First-principles data

With DFT (r2SCAN), we obtain for an I substitutional on S (site 6 of 8) in trigonal ZnS (space group P3m1, #156) (1 out of 24) a length of lattice vector a of 3.838 angstrom, a length of lattice vector c of 25.25 angstrom, a mean dopant–neighbour distance over the 4 closest atoms of 2.778 angstrom and an atomic volume change ΔΩ/Ω_0 of 3.053 %. With DFT (r2SCAN), we obtain for monoclinic Ti2ZnGa3 (space group P2/m, #10) a theoretical bandgap of 0.0 eV. With PBEsol+DMFT, we obtain for orthorhombic TaRuP (space group Pnma, #62) a largest persistent d-electron local moment in the paramagnet of 0.049 μ_B and a largest instantaneous d-electron local moment of 1.458 μ_B. With r2SCAN+D4, we obtain for a Zn substitutional on Hg in tetragonal AgHg2AlTe4 (space group I-42m, #121) (1 out of 8) a theoretical largest gap near E_F of 0.595 eV and a theoretical HOMO-LUMO energy gap ΔE_HL of 0.595 eV.